[r2SCAN+D4] Ca4Si2Se7S [Pm], +1.6% biaxial strain in the (100) plane: theoretical lowest direct band-gap energy E_dir = 2.885 eV
[r2SCAN] Na2HOCl [P21/m]: electron effective mass m* = 0.44 mₑ